compound, symmetry, theory, remark, net moment [μB per atom]
Ta5C2S4, P3m1, GGA-PBE, -, 0.0
Ag2AlTe2I, I-4m2, r²SCANh, -, 0.0
Hf2Os2Ir4B, I4/mmm, r²SCAN, -, 0.0
SrCu2SiS4, I-42m, r²SCAN, -, 0.0
CrV(BO3)2, R-3, GGA-PBE, -, 0.5
La2Cd7Bi7, Cm, r²SCAN, -, 0.0
K2Si2S5, R3, r²SCAN+rVV10, -, 0.0
Mn(NH2)2, Ibam, r²SCAN, -, 0.0
CdMnGa4S8, P-4, r²SCAN+rVV10, -, 0.0
Cu11O6, C2/m, r²SCAN, the magnetic order is undecided, 0.0
NaLiSe, Pnma, HSE, -, 0.0
Fe4PSe3, P4mm, r²SCAN+rVV10, -, 0.0
Na3Cr4O8, C2/m, r²SCAN, the magnetic order is undecided, 0.7
OsSeS, P213, GGA-PBE, -, 0.0
LiFeF4, I41md, HSE, -, 0.0
InSbO4, P2/c, GGA-PBE, -, 0.0
K2ThO3, C2/m, GGA-PBE, -, 0.0
Na2Ni2TeO6, Pnma, r²SCAN+U, -, 0.0
CaNi2As2, I4/mmm, r²SCAN, -, 0.0
CaCo2MnO6, Cmcm, r²SCAN, -, 0.0
Zn3SiAs2Te2, P-4m2, r²SCAN+rVV10, -, 0.0
NaAgF4, I4/mcm, GGA-PBEsol, -, 0.0
Zn2GaSbN4, Pc, r²SCAN+D4, -, 0.0
Ba4SbI5, Immm, r²SCAN+rVV10, -, 0.0